Computed values

With HSE06, we obtain for InGa₂P₃ [P3m1] ((0001)-plane biaxial strain: -0.8%) a calculated lowest direct band-gap energy E_dir of 1.918 eV.